4H-SiC (P63mc), Ga on Si's site next to vanadium (V, which isn't a vacancy) on Si's site by DFT-HSE06 (remark: shallow levels aren't counted) => maximum stable defect charge q 0 e, most negative thermodynamically stable charge state -2 e
cubic Y2O3 (Ia-3), nitrogen-vacancy pair (NO–VY) by DFT-HSE06 (remark: shallow levels aren't counted) => maximum stable defect charge q 4 e
C (Fd-3m), Sn on C's site next to Sn on C's site by DFT-HSE06 (remark: Sn_C–Sn_C(+2) may not be converged; shallow levels aren't counted) => maximum stable defect charge q 2 e
cubic CdTe, indium-hydrogen pair (In(Cd)–H(i)) by DFT-HSE06 (remark: shallow levels aren't counted) => maximum stable defect charge q 2 e, most negative thermodynamically stable charge state 0 e
zinc-blende GaAs, carbon-gallium pair (CAs–GaAs) by DFT-HSE06 (remark: shallow levels aren't counted) => maximum stable defect charge q 1 e, most negative thermodynamically stable charge state -3 e
BN (F-43m), carbon-sulfur pair (CB–SN) by DFT-HSE06 (remark: C_B–S_N can rearrange into a lower defect; shallow levels aren't counted) => maximum stable defect charge q 2 e
cubic ZnS, sodium-sodium pair (NaZn–NaZn) by DFT-HSE06 (remark: shallow levels aren't counted) => maximum stable defect charge q 0 e, most negative thermodynamically stable charge state -2 e
diamond cubic Si (Fd-3m), indium substitutional (InSi) by DFT-HSE06 (remark: shallow levels aren't counted) => maximum stable defect charge q 0 e, most negative thermodynamically stable charge state -1 e
monoclinic HfO2 (P21/c), Ti on Hf's site next to interstitial H by DFT-HSE06 (remark: shallow levels aren't counted) => maximum stable defect charge q 1 e, most negative thermodynamically stable charge state -3 e
anatase TiO2 (I4_1/amd), fluorine-yttrium pair (FO–YTi) by DFT-HSE06 (remark: shallow levels aren't counted) => maximum stable defect charge q 1 e, most negative thermodynamically stable charge state 0 e
monoclinic ZrO2 (P2_1/c), yttrium-yttrium pair (YZr–YZr) by DFT-HSE06 (remark: the host may rearrange around Y_Zr–Y_Zr(+2); shallow levels aren't counted) => maximum stable defect charge q 2 e
rutile SnO2 (P42/mnm), vacancy of O next to a vacancy of O by DFT-HSE06 (remark: v_O–v_O(+4) may not be converged; shallow levels aren't counted) => maximum stable defect charge q 4 e